InAl4P5 (Imm2)
functional: r2SCANh
calculated band-gap energy: 2.22 eV

orthorhombic BaSbAs (Amm2), P = 4.5 GPa
functional: r2SCAN meta-GGA
lattice parameter along the a axis: 4.375 Å
b: 19.07 Å
c lattice constant: 4.260 Å
crystal density: 6.242 g/cm³
mean NN distance: 2.952 Å
shortest Sb nearest-neighbour distance: 3.053 Å

weberite-type La3TaO7 (Cmcm), +0.5% uniaxial strain along [100]
functional: DFT (PBEsol)
strain energy: 0.200 meV atom⁻¹
uniaxial stress (+ tensile, − compressive): 0.880 GPa

monoclinic In3Cd3P3Se2S (Cm)
functional: HISS
V/N: 26.2 Å^3/atom

Na2LaBiTeS3 (Pm), -0.5% uniaxial strain along [001]
functional: r2SCAN meta-GGA
remark: without LO-TO splitting
highest optical phonon frequency at Γ: 249 cm^-1

tetragonal BiBa2KO (P4/mmm), keeping the KBa2SbO lattice
functional: r2SCAN meta-GGA
calculated band-gap energy: 0.54 eV

orthorhombic Al2GaP3 (C2221)
functional: r2SCAN meta-GGA
V/N: 20.5 Å^3/atom

monoclinic Ti3Se2S4 (C2/m), P = 1 GPa
functional: HISS
remark: doubtful
calculated band-gap energy: 0.67 eV

orthorhombic RuCr3 (Immm)
functional: RPA@r2SCAN
formation energy: 0.08 eV atom⁻¹

orthorhombic Ag3Si (Pmm2)
functional: PET-MAD-S 1.6 (machine-learned potential)
Hill-averaged shear modulus GH: 17.08 GPa
aggregate Young's modulus Y (VRH): 48.41 GPa
Poisson's ratio (Hill): 0.417
polycrystalline longitudinal sound velocity: 3.700 km/s
vt (polycrystal): 1.397 km/s
θD from elastic constants: 184.7 K

orthorhombic NbHf3N4 (Pmmm)
functional: MACE-MPA-0 (machine-learned potential)
remark: without LO-TO splitting
highest optical phonon frequency at Γ: 494 cm^-1

monoclinic ordered BeSn0.5Ge0.5BiAs (C2)
functional: HISS
V/N: 24.5 Å^3/atom

HfTiMnPt (P4mm)
functional: HSE03
calculated band-gap energy: 0.00 eV

monoclinic ordered NaIn2I1.5Cl1.5 (C2)
functional: r2SCAN meta-GGA
mean electronic dielectric constant ε∞: 5.481
zero-frequency electronic refractive index (directional average): 2.341

tetragonal AgRuTi4 (P4/mmm)
functional: DFT (PBEsol)
formation energy: -0.29 eV atom⁻¹

tetragonal Al3Mn4Ge (P4/mmm)
functional: PET-OMat-S (machine-learned potential)
remark: doubtful: it relaxed to a cell whose proportions differ from the given one's by over 8%
V/N: 12.6 Å^3/atom

rhombohedral PbIn2CaCl6 (R3)
functional: DFT (PBEsol)
bulk modulus: 21 GPa

orthorhombic ZnCaSSe (Pmm2)
functional: DFT-LDA
V/N: 25.1 Å^3/atom

monoclinic ordered W0.5Mo0.5Ni (Pm)
functional: RPA@r2SCAN
formation energy: 0.03 eV atom⁻¹

cubic TaFeSrBaO6 (F-43m)
functional: DFT (PBEsol)
remark: not the ground state; doubtful: the gap is so narrow that the bands may be inverted
electron band mass: 0.65 m0

hexagonal SrLiSb (P-6m2)
functional: GW (G₀W₀@PBE)
calculated band-gap energy: 0.79 eV

wurtzite-kesterite SnZnAg2S4, (001) biaxial strain, ε = +1.5%
functional: DFT (PBEsol)
wavenumber of the lowest-lying optical phonon at the Brillouin zone centre (negative if imaginary): 37.69 cm^-1

tetragonal Ga3P2Sb (I-4m2), (001) biaxial strain, ε = +1.6%
functional: DFT (PBEsol)
V/N: 23.0 Å^3/atom

trigonal Al3Pt2 (P-3m1)
functional: r2SCAN meta-GGA
bulk modulus: 171 GPa

TaWRe2P4 (Fmm2)
functional: DFT (PBEsol)
formation energy: -0.48 eV atom⁻¹

CsCl-type AlRu, -1.2% uniaxial deformation along [001]
functional: r2SCAN meta-GGA
crystal density: 8.057 g/cm³
mean NN distance: 2.579 Å
shortest Ru nearest-neighbour distance: 2.579 Å
distance from Ru to its farthest first-shell neighbor: 2.579 Å
⟨ε⊥⟩: 0.378 %
observed: unstrained AlRu (CsCl type (B2), Pm-3m): density 7.87 g/cm³ (theoretical density)

hexagonal ZnRuZr (P-62m)
functional: HSE06 hybrid DFT
N(E) within ~0.2 eV of EF: 0.592 states/eV per atom

orthorhombic RuNb2TaN4 (Pmm2)
functional: PET-OMAD-S (machine-learned potential)
wavenumber of the lowest-lying optical phonon at the Brillouin zone centre (negative if imaginary): -204.9 cm^-1

triclinic ordered CdS0.25Te0.625Se0.125 (P1)
functional: HSE06 hybrid DFT
crystal density: 5.483 g/cm³
mean NN distance: 2.652 Å
lattice parameter along the a axis: 7.325 Å
b: 7.755 Å
c lattice constant: 8.959 Å
average bond length from Se to its 4 closest atoms: 2.682 Å

trigonal In3BN2P2 (P3m1)
functional: MACE-MPA-0 (machine-learned potential)
wavenumber of the lowest-lying optical phonon at the Brillouin zone centre (negative if imaginary): 34.96 cm^-1

monoclinic SnK2Br4 (C2/m)
functional: optPBE-vdW
remark: doubtful: it relaxed to a cell whose proportions differ from the given one's by over 8%; without LO-TO splitting
highest optical phonon frequency at Γ: 134 cm^-1

triclinic ordered In1.5Ga0.5SSe2 (P1)
functional: SevenNet-0+D3(BJ) (machine-learned potential)
formation energy: -0.56 eV atom⁻¹